Calculated properties

compound, symmetry, theory, result
monoclinic lithium scandium neptunium chloride Li2ScNpCl8, P2/m, HSE06, calculated min. direct gap 2.69 eV
orthorhombic WRh2Zn2 intermetallic, Cmmm, r²SCAN, shortest Rh–Zn bond length 2.62 angstrom; shortest W–Rh bond length 2.69 angstrom
MnZn2Ge, P4/mmm, r²SCAN, heat of formation -0.04 eV/atom
tetragonal scandium bismuth nitride Sc4Bi2N, I4/mmm, r²SCAN, net magnetization 0.25 Bohr magnetons per atom
tetragonal RuBi4 intermetallic, P4/nbm, r²SCAN+rVV10, bare Drude plasma energy 3.56 eV; minimum unscreened plasma energy over polarizations 3.05 eV; energy of the lowest plasmon mode 16.17 eV; solar-weighted absorptance of an optically thick sample 40 %; luminous transmittance T_lum for a 10 nm thin film 15 %; width of the photon-energy range with hyperbolic dispersion 0.00 eV
tetragonal Sr2AgAu4Ga3 intermetallic, P-4m2, r²SCAN, mean Bader atomic volume of strontium 19.1 Å3; mean Bader atomic volume of silver 20.8 Å3; mean Bader atomic volume of gold 26.9 Å3; mean Bader atomic volume of gallium 17.2 Å3
LaNiCuP2, I-4m2, r²SCAN, bulk modulus 108 GPa
hexagonal Nb2Cr3Ru intermetallic, P6_3/mmc, r²SCAN, magnitude of the Cr quadrupole coupling constant 7.52 MHz; highest pure quadrupole resonance frequency of chromium 4.12 MHz; Vzz(Ru) -3.09 ×10²¹ V/m²; quadrupole asymmetry parameter for ruthenium 0.80; magnitude of the Ru quadrupole coupling constant 34.4 MHz; highest pure quadrupole resonance frequency of ruthenium 9.41 MHz
monoclinic potassium cadmium bromide K2CdBr4, P2_1, r²SCAN+rVV10, 3p orbital population per K atom (occupied states) 6.0; K 3p-band center vs. VBM (occupied states) -11.86 eV; 4d orbital population per Cd atom (occupied states) 10; Cd 4d-band center vs. VBM (occupied states) -6.94 eV; 4p orbital population per Br atom (occupied states) 5.7; Br 4p-band center vs. VBM (occupied states) -0.99 eV
AmBS3, Pna21, r²SCAN, Js 0.69 T; degree of spin polarisation at the Fermi energy 100 %
orthorhombic francium copper vanadium fluoride FrCuVF6, Imma, r²SCAN+U, opposite-spin valence band edge below the VBM 0.77 eV; width of the fully spin-polarized energy window above the CBM 0.12 eV
cubic BaLaMg4 intermetallic, F-43m, r²SCAN, stiffness coefficient c11 49.8 GPa; stiffness coefficient c12 19.3 GPa; stiffness coefficient c44 18.7 GPa